Computed values

According to LAK on r2SCAN geometries, an O atom (bonded to 1 In and 3 Zn; 3.88 Å from the defect) at an O vacancy (charge +2; the missing O was bonded to 1 In, 1 Ga and 1 Zn; nearest metals Ga at 2.1 Å, Zn at 2.1 Å, In at 2.5 Å, Ga at 3.0 Å and Zn at 3.4 Å) in amorphous-phase InGaZnO4 (remark: such values missed their lab check; a learned potential made the glass; the sign means little, as η is near 1) has a quadrupole coupling C_Q of ¹⁷O of 2.20 MHz.